First-principles data

| formula | space group | system | method | computed VBM–CBM gap [eV] |
|---|---|---|---|---|
| WAs$_2$ | C2/m, No. 12 | - | SCAN | 0.00 |
| Al$_4$ScCa | Pmma, No. 51 | - | DFT-PBEsol | 0.00 |
| BiIn$_5$Ag$_2$Ni$_2$ | P3m1, No. 156 | +3% biaxial strain in the (0001) plane | DFT-HSE06 | 0.00 |
| InScLa$_2$O$_6$ | P2$_1$/c, No. 14 | at 3 GPa | r2SCANh | 5.33 |
| CaSrS$_2$O$_8$ | R-3, No. 148 | +1.6% uniaxial strain along [0001] | DFT-HSE06 | 8.02 |
| InCdLiTe$_2$Se | P1, No. 1 | P1 order with 56% unlike pairs | evGW@r2SCAN | 2.12 |
| In$_3$Se | Imm2, No. 44 | on the lattice of In3Te | DFT-HSE06 | 0.00 |
| Ga$_5$N$_4$P | R3m, No. 160 | - | DFT-HSE06 | 0.00 |
| PbSi3CGe3 | P3m1 | - | GFN1-xTB (tight binding) | 0.00 |
| Al$_2$Ga$_2$InP$_5$ | C222$_1$, No. 20 | - | DFT-HSE06 | 2.26 |
| SnPb$_3$S$_4$ | Cmmm, No. 65 | - | DFT-HSE06 | 0.42 |
| YKCs$_2$Br$_6$ | Fm-3m, No. 225 | +2.4% biaxial strain in the (001) plane | DFT-PBEsol | 4.20 |